Calculated properties

A platinum–tellurium defect pair (Pt_Si–Te_Si) in diamond cubic Si (spin magnetic moments of 0 and 1 μB in charge states +2 and +1, respectively) was studied in HISS (remark: such values missed their lab check), where its vertical emission energy for recombination of a conduction band electron with the defect in charge state +2 equals 0.92 eV, its vertical optical ionization energy, electron to the conduction band, initial charge state +1 equals 1.23 eV, its vertical luminescence energy for valence-band hole capture, initial defect charge +1 equals 0.19 eV and its vertical valence-band-to-defect transition energy, initial charge +2 equals 0.50 eV.
Within r²SCAN, a carbon interstitial defect (C_i) in monoclinic ZrO2 (P2_1/c, no. 14) (spin magnetic moments of 0 and 1 μB in charge states +4 and +3, respectively, metastable in charge state +3) (remark: one charge is never the lowest (negative U); such energies were too low in their lab check) is found to have a vertical emission energy for recombination of a conduction band electron with the defect in charge state +4 of 0.52 eV and a vertical optical ionization energy, electron to the conduction band, initial charge state +3 of 3.79 eV.
A magnesium–hydrogen defect pair (Mg_Al–H_i) in sapphire (Al2O3) (spin magnetic moments of 2 and 1 μB in charge states +2 and +1, respectively) was studied in HISS (remark: it has rearranged away from the named sites; one charge is never the lowest (negative U); such values missed their lab check), where its vertical emission energy for recombination of a conduction band electron with the defect in charge state +2 equals 6.75 eV and its vertical valence-band-to-defect transition energy, initial charge +2 equals 2.70 eV.
Fe on Ti's site in rutile TiO2 (P42/mnm) (net spin 3 μB at charge +1 and 4 μB at charge 0) was studied in DD-r²SCAN (remark: one charge is never the lowest (negative U); the spin is unsure; depends on the cell's size; such values missed their lab check), where its vertical emission energy for recombination of a conduction band electron with the defect in charge state +1 equals 1.77 eV.